First-principles data

r²SCAN predicts that the (011) surface plane of Eu2SiS4 (#11) has a surface energy per unit area of 0.35 J/m2.
r²SCAN+D4 predicts that the (20-1) surface of 1T'-TaTe2 (C2/m) has a surface energy per unit area of 0.17 J/m2.
r²SCAN predicts that the (11-1) surface plane of Ra8In8O19 (#8) has a surface energy per unit area of 0.91 J/m2.
r²SCAN predicts that the (100) surface plane of inverse spinel NiAl2O4 (#74) has a surface energy per unit area of 1.76 J/m2.
r²SCAN predicts that the (11-24) surface of ScBC (P63/mmc) has a surface energy per unit area of 1.98 J/m2.
r²SCAN gives the (121) surface of CaNi2Al5 (Immm) (no spin) a surface energy per unit area of 1.41 J/m2.
r²SCAN+U gives the (11-20) surface plane of CrThSbO6 (#163) a surface energy per unit area of 1.55 J/m2.
r²SCAN predicts that the (121) surface of NbSi (Immm) has a surface energy per unit area of 2.07 J/m2.
r²SCAN+rVV10 predicts that the (210) surface plane of cubic Li3Bi has a surface energy per unit area of 0.70 J/m2.
r²SCAN gives the (10-1) surface plane of SrCa3Cu (#11) a surface energy per unit area of 0.38 J/m2.
r²SCAN+rVV10 gives the (013) surface plane of Zr3BeP2 (#62) a surface energy per unit area of 1.94 J/m2.
r²SCAN gives the (023) surface plane of GdMg2Cu (#63) a surface energy per unit area of 1.12 J/m2.
r²SCAN gives the (100) surface plane of low-temperature argyrodite Cu8GeS6 a surface energy per unit area of 0.29 J/m2.
r²SCAN predicts that the (11-20) surface plane of MnAl3 (#187) has a surface energy per unit area of 1.38 J/m2.
r²SCAN predicts that the (112) surface plane of Ni5Si2 (#123) (no spin) has a surface energy per unit area of 2.05 J/m2.
r²SCAN predicts that the (01-11) surface plane of anti-CdI2-type Ti2O (#164) has a surface energy per unit area of 1.82 J/m2.